Calculated properties

N-site C adjacent to antisite N on the O sublattice in sinoite (disilicon dinitride oxide) (charge +1, spin 1/2, about C1 symmetry, nucleus: Si with 1 O at 1.64 Å, 2 N at 1.70 to 1.71 Å and 1 C at 2.02 Å, 3.15 Å from the atom with the most spin) was studied in HSE06 (remark: the isotropic part lacks core polarization), where its weakest principal silicon-29 hyperfine coupling equals -60.3 MHz, its intermediate-magnitude principal value of the ²⁹Si hyperfine tensor equals -60.9 MHz and its ²⁹Si HF tensor principal value A_ii (largest in magnitude) equals -91.0 MHz.

Mg_Al point defect close to the interface of amorphous Al2O3 on amorphous InGaZnO4 (4-coordinated site (all O) in amorphous Al2O3, 0.5 Å away from interface 2) was studied in TASK (remark: one site in one model; one charge is only metastable; the glass itself may hold the carrier; involves a charge at which the stack's own anions bond to each other; not converged with the cell's size; the same calculation in HSE06 missed its lab check), where its (+1/0) charge transition level above the VBM of amorphous InGaZnO4 equals -0.11 eV.

gaseous IrOCl (name: chlorooxoiridium) was studied in binary-encounter-Bethe (BEB) theory on G0W0 levels//ωB97X-D3(BJ) (remark: not checked against measurements), where its electron-impact TICS at 10 eV equals 0.0142 Å², its electron-impact TICS at 12 eV equals 0.460 Å², its electron-impact TICS at 15 eV equals 1.60 Å², its electron-impact TICS at 20 eV equals 3.97 Å², its electron-impact TICS at 30 eV equals 7.15 Å² and its electron-impact TICS at 50 eV equals 9.78 Å².

Within harmonic transition-state theory on r2SCAN+rVV10//rev-vdW-DF2, the reaction chd* → cyclo[CH2CHCHCHCHCH]* + H* on Ir(111) precovered with 1.9 (EtCp) per nm² (1.61 nm² cell, chd: 1,3-cyclohexadiene) (remark: the same calculation in rev-vdW-DF2 missed its lab check on clean surfaces' barriers; may be too fast, as any rise to the separated fragments isn't counted) is found to have a log10(k_1/s⁻¹), forward step, T = 200 °C of 9.1, a log10(k_1/s⁻¹), forward step, T = 300 °C of 9.8 and a log10(k_1/s⁻¹), forward step, T = 400 °C of 10.3.

In diffusing interstitially in vanadium aluminum carbide (P6_3/mmc) was studied in r2SCAN, where its magnetic moment of In at the transition state equals 0 Bohr magnetons, its transition-state relaxation volume equals 23.5 Å^3, its d_min(In-Al) at the TS equals 2.34 angstrom and its d_min(In-V) at the TS equals 2.66 angstrom.

The removal of one surface atom as HfF(g) on initially clean HfN(100) after adsorption of 7.4 F atoms per nm² (0.81 nm^2 surface supercell) was studied in rev-vdW-DF2//r2SCAN+rVV10 (remark: not checked against measurements; an upper bound; r2SCAN+rVV10's magnetism here may be an artefact), where its removal energy of the most easily removed site found, with surface species providing any ligands equals 7.06 eV.

Within r2SCAN on r2SCAN+rVV10 geometries, a C atom (bonded to 3 H and N; one of 8 alike) of intact adsorbed Hf(NMe2)4 on bare NiSi(010), in the setting Pnma, whose b is the shortest axis (coverage 0.44 per nm²) (remark: the thin slab distorts; the surface is metastable, as it has a lower form; partly dissociated, with a bond stretched by over 18%) is found to have a Bader effective charge of carbon in the ground state of 0.35 e and an initial-state ΔBE(C 1s) range across like atoms (max − min) of 0.53 eV.

Within ωB97X-V, the product complex (PC) for the ligand exchange WH2Cl3(g) + AlH3(g) → WH3Cl2(g) + AlH2Cl(g) (total electron spin 1/2) is found to have a scissile W–Cl bond distance of 4.43 angstrom, a W–Cl Mayer BO (bond cleaved in the reaction) of 0.00, a scissile Al–H bond distance of 2.60 angstrom, an Al–H Mayer BO (bond cleaved in the reaction) of 0.03, a W–H separation for the bond created by the reaction of 1.68 angstrom and a Mayer bond index of the W-H bond that the reaction creates of 0.93.

Within ωB97M-V//r2SCAN+rVV10, the ligand transfer O* + POCl3 → O-POCl2* + Cl*, which hands Cl to a top Mg atom (originally bonded to 5 O) on bare (100) facet of MgO (1.41 nm^2 surface supercell) (remark: not checked against measurements; a surface atom is also pulled from its site) is found to have an E_ads before reaction (negative = bound) of -1.31 eV.

The etch reaction ScF3(s) + 3 CH3SH(g) → Sc(SCH3)3(g) + 3 HF(g) of bulk solid phase of ScF3 (Pm-3m) was studied in ωB97M-V//r2SCAN+rVV10 (remark: only r2SCAN+rVV10 has a lab check's verdict), where its energy of the overall reaction per atom removed equals 6.73 eV.

An ordered monolayer of the phosphonic acid C12H27O3P (R-PO(OH)2 → RPO3H* + ½ H2, R = dodecyl) on bare (110)-oriented tantalum surface was studied in rev-vdW-DF2 (remark: this kind of calculation missed its lab check), where its surface density that minimises the energy per adsorbed molecule (3.72, 4.35 and 5.21 compared) equals 3.72 molecules/nm².

gaseous Cr(C10H9)2 (C10H9 has SMILES Cc1ccc2cccc[c-]12) (from the crystal with space group P21/c, Z = 4 per primitive cell) was studied in rev-vdW-DF2, where its total dipole moment equals 0.57 D and its Cr-C bond length (avg.) equals 2.159 angstrom.

Al-site K in ScAl7N8 (Cm) (chemically ordered alloy, 2a site, 4 N neighbors, mean bond length 1.91 Å) was studied in r2SCAN, where its net atomic charge of K from Bader analysis, defect charge state -2 equals 0.69 e.

Within HISS, an N vacancy with added F near the Al2SiO5/GaN(0001) interface (0.8 Å deep in GaN, interface 2, N-face (000-1) GaN/Al2SiO5) (remark: one site in one model; includes a wider rearrangement of the stack; not checked against measurements) is found to have a final-minus-initial energy of the passivation reaction, exchanging atoms with molecular F2, at E_F = E_v + E_g/2 of GaN of -4.88 eV and a ΔE_r of passivation by HF releasing 1/2 H2 (ΔE_r < 0 exothermic), E_F = midgap of GaN of -1.84 eV.

Within DD-PBE0 on HSE06 geometries, Al-site Mo in α-aluminum oxide (charge +1, spin 1, about C1 symmetry, nucleus: Mo with 6 O at 1.94 to 2.05 Å, part of the defect and with the most spin) (remark: transition-metal guests' couplings missed their lab check; the orbital term is left out, and may be large) is found to have a ⁹⁵Mo Fermi-contact hyperfine constant of 99.3 MHz and an anisotropic ⁹⁵Mo hyperfine constant b (A∥ = a + 2b) of -13.5 MHz.

joint attack of aqueous HF and H3O⁺ on cluster-modeled low-k organosilicate (Si(CH3)(OH)2-OSiH3) with Si-O bond rupture (associative mechanism, 3 additional explicit waters, preformed etchant complex at 1 mol/L) was studied in PBE0-D3(BJ)/SMD//B3LYP-D4 (remark: this method missed its lab check), where its Gibbs free energy of the reactant complex relative to the separated reactants at 25 °C equals 19.2 kJ/mol.